{"formula": "Pd₃P", "sg": "I4̄", "xc": "DFT-PBE", "remark": "doubtful: it includes the strain energy of another functional's geometry", "ΔEf [eV/atom]": -0.40}
{"formula": "Ga7AlN3As5", "sg": "Cm", "xc": "WC", "ΔEf [eV/atom]": -0.26}
{"formula": "SnMoS₄", "sg": "P3m1", "xc": "DFT-PBEsol", "remark": "doubtful: it includes the strain energy of another functional's geometry", "ΔEf [eV/atom]": -0.47}
{"formula": "NbSnS₂Se₂", "sg": "P3m1", "xc": "r²SCAN+D3(BJ)", "ΔEf [eV/atom]": -0.76}
{"formula": "Fe₇Zn₅C₃", "sg": "Pmma", "xc": "DFT-PBE", "ΔEf [eV/atom]": 0.10}
{"formula": "Mg₄As₂Se", "sg": "P6̄m2", "xc": "DFT-PBEsol", "ΔEf [eV/atom]": -0.58}
{"formula": "W2MoO9", "sg": "P4/mmm", "xc": "DFT (LDA)", "ΔEf [eV/atom]": -2.39}
{"formula": "Ti3TaSi4", "sg": "Pmmm", "xc": "DFT-r2SCAN", "ΔEf [eV/atom]": -0.45}
{"formula": "YbPbTe2", "sg": "R-3m", "xc": "DFT-PBE", "ΔEf [eV/atom]": -1.02}
{"formula": "YScAlN₃", "sg": "P3m1", "xc": "DFT-PBE", "remark": "doubtful: it includes the strain energy of another functional's geometry", "ΔEf [eV/atom]": -1.47}
{"formula": "Co₂PdNi", "sg": "Pmmm", "xc": "r²SCAN+rVV10", "remark": "doubtful: it includes the strain energy of another functional's geometry", "ΔEf [eV/atom]": 0.04}
{"formula": "LaNi₂P₂", "sg": "I4/mmm", "xc": "DFT-PBE", "ΔEf [eV/atom]": -1.01}
{"formula": "gold dioxide", "sg": "Cmcm", "xc": "rVV10", "ΔEf [eV/atom]": 0.08}
{"formula": "HfSi₃C₂Ge₂", "sg": "Cm", "xc": "DFT-PBEsol", "ΔEf [eV/atom]": -0.01}
{"formula": "Tl₃F₂Br", "sg": "P6̄m2", "xc": "DFT-PBE", "ΔEf [eV/atom]": -1.40}
{"formula": "ordered Ta₀.₂₅Nb₀.₇₅S₂", "sg": "P2/m", "xc": "DFT-PBEsol", "ΔEf [eV/atom]": -0.98}
{"formula": "LiAuB₂C₂", "sg": "P3̄m1", "xc": "DFT-PBE", "ΔEf [eV/atom]": -0.01}
{"formula": "LaPtSn", "sg": "F4̄3m", "xc": "DFT-r2SCAN", "ΔEf [eV/atom]": -1.01}
{"formula": "NbLi", "sg": "Pmma", "xc": "DFT-PBEsol", "ΔEf [eV/atom]": 0.49}
{"formula": "dicobalt silicide", "sg": "P6₃/mmc", "xc": "DFT (LDA)", "remark": "doubtful: it includes the strain energy of another functional's geometry", "ΔEf [eV/atom]": -0.52, "observed": "Co2Si (Pnma): formation enthalpy = -117.2 kJ/mol (298 K)"}
{"formula": "MoSSe", "sg": "P-3m1", "xc": "MACE-MPA-0 (machine-learned potential)", "remark": "doubtful: it includes the strain energy of another functional's geometry", "ΔEf [eV/atom]": -0.73}
{"formula": "Mg₂SnSiN₄", "sg": "C2", "xc": "SevenNet-l3i5 (machine-learned potential)", "ΔEf [eV/atom]": -0.76}
{"formula": "alpha-sodium disulfide", "sg": "P6̄2m", "xc": "AM05", "ΔEf [eV/atom]": -0.86, "observed": "formation enthalpy = -397 kJ/mol for Na2S2 (298 K)"}
{"formula": "RbOs2Se6", "sg": "Fd-3m", "xc": "MACE-MPA-0 (machine-learned potential)", "ΔEf [eV/atom]": -0.12}
{"formula": "La₂In₃Sn₂Pb", "sg": "Pmmm", "xc": "DFT-PBE", "ΔEf [eV/atom]": -0.53}
{"formula": "TiNi4Al", "sg": "F-43m", "xc": "DFT-r2SCAN", "ΔEf [eV/atom]": -0.41}
{"formula": "RhCo₄Ni", "sg": "Cm", "xc": "DFT-PBE", "ΔEf [eV/atom]": 0.02}
{"formula": "ordered Sn₀.₁₂₅Si₀.₈₇₅C", "sg": "R3m", "xc": "DFT-PBE", "ΔEf [eV/atom]": -0.06}
{"formula": "marcasite iron ditelluride", "sg": "Pnnm", "xc": "SevenNet-0 (machine-learned potential)", "ΔEf [eV/atom]": -0.22, "observed": "formation enthalpy = -17.2 kcal/mol (298 K)"}
{"formula": "Nb₃VN₄", "sg": "Pm3̄m", "xc": "MACE-MPA-0 (machine-learned potential)", "ΔEf [eV/atom]": -0.94}
{"formula": "InBPSb", "sg": "P3m1", "xc": "DFT (LDA)", "ΔEf [eV/atom]": 0.09}
{"formula": "ScAuGe", "sg": "F4̄3m", "xc": "PET-MAD-S 1.6 (machine-learned potential)", "ΔEf [eV/atom]": -0.76}